DFT results

Q: What does GGA-PBEsol give for the (100) surface plane of MgHfBi intermetallic in P4/nmm, tetragonal (d$_{slab}$ = 6.5 Å)?
A: The calculated bandgap is 0.00 eV.

Q: What does HSEsol give for VCo3 in Pm-3m?
A: The density of states within about 0.4 eV of the Fermi energy is 0.342 states/eV per atom.

Task: estimate the SevenNet-0 (machine-learned potential) result for a neutral native platinum interstitial (Pt$_{i}$) in barium iridium platinum oxide (BaIrPtO$_6$) in P312, trigonal (27-atom cell, chemical potentials of the pure elements).
Answer: formation enthalpy 1.15 eV

Q: What does HSE give for the (100) surface plane of barium iron silicide (BaFeSi$_3$) in I4mm, tetragonal (d$_{slab}$ = 6.4 Å) (remark: doubtful: it includes the strain energy of another functional's geometry)?
A: The surface energy σ is 0.05 J/m².

Task: estimate the GGA-PBEsol result for the (100) surface of Pb4SnTe5 in Immm (6.8 Å film).
Answer: surface energy σ 0.47 J/m²

Task: estimate the MGGAC result for a neutral tantalum antisite on the hafnium site (Ta$_{Hf}$) in HfTa$_2$Nb$_2$ intermetallic in R-3m, rhombohedral (35-atom supercell).
Answer: density of states within about 0.4 eV of the Fermi energy 1.291 states/eV per atom

Q: What does HSE give for the (010) surface plane of gold zinc germanide (Au$_4$ZnGe) in Fddd, orthorhombic (d$_{slab}$ = 6.7 Å)?
A: The calculated bandgap is 0.00 eV.

Task: estimate the PET-OMAD-S (machine-learned potential) result for Au$_2$In$_3$ intermetallic in P6$_3$/mmc, hexagonal.
Answer: E$_f$ -0.22 eV per atom

Task: estimate the GGA-PBEsol result for the (0001) surface plane of ilmenite CoTiO$_3$ (d$_{slab}$ = 18.4 Å).
Answer: calculated bandgap 0.00 eV
Experimentally, bulk CoTiO3 (R-3) has a band gap of 2.28 eV.

Task: estimate the WC result for the (001) surface plane of palladium nickel sulfide (PdNi$_4$S$_8$) in F-43m, cubic (d$_{slab}$ = 14.2 Å).
Answer: work function Φ 5.31 eV

Q: What does GGA-PBEsol give for Pt4Cu5Ge in P-1?
A: The volume is 13.2 Å3/atom.

Task: estimate the r2SCAN+SOC result for the (010) surface plane of In$_5$P$_2$Sb$_3$ in Immm, orthorhombic (d$_{slab}$ = 5.8 Å) (remark: doubtful: it includes the strain energy of another functional's geometry).
Answer: surface energy σ 0.31 J/m²

Q: What does GGA-PBEsol give for TiBi$_2$ intermetallic in Fddd, orthorhombic?
A: The volume is 23.5 Å3/atom.

Q: What does PET-MAD-S 1.6+D3(BJ) (machine-learned potential) give for Ta substituting for Zr in MgZrNi2Bi2 in Fdd2 (1 in 4)?
A: The substitutional energy is 2.14 eV.

Q: What does r²SCAN give for a neutral phosphorus antisite on the sulfur site (P$_{S}$) in a sheet of YZnPS (32-atom cell, chemical potentials of the pure elements)?
A: The formation enthalpy is 3.40 eV.

Q: What does PET-OMat-S+D3(BJ) (machine-learned potential) give for the (11-20) surface of KCaBr3 in R-3 (7.6 Å film)?
A: The surface energy σ is 0.27 J/m².